MgAl2O4 spinel (Fd-3m), interstitial Fe by DD-RSH-CAM → distance from the Fe atom to its nearest neighbour, O (charge +4) 1.91 Å, distance from the Fe atom to its nearest neighbour, O (charge +3) 1.93 Å, distance from the Fe atom to its nearest neighbour, O (charge +2) 1.91 Å, distance from the Fe atom to its nearest neighbour, O (charge +1) 1.97 Å, distance from the Fe atom to its nearest neighbour, O (charge -1) 2.09 Å, distance from the Fe atom to its nearest neighbour, O (charge -2) 2.12 Å
cubic Sc₂O₃, Fe_Sc, on the 8a site with 6 O neighbours at a mean 2.12 Å by r2SCAN meta-GGA → distance from the Fe atom to its nearest neighbour, O (charge +1) 1.88 Å, displacement of the Fe atom from the lattice site (charge +1) 0.00 Å, distance from the Fe atom to its nearest neighbour, O (charge 0) 2.06 Å, displacement of the Fe atom from the lattice site (charge 0) 0.00 Å, distance from the Fe atom to its nearest neighbour, O (charge -2) 2.18 Å, displacement of the Fe atom from the lattice site (charge -2) 0.00 Å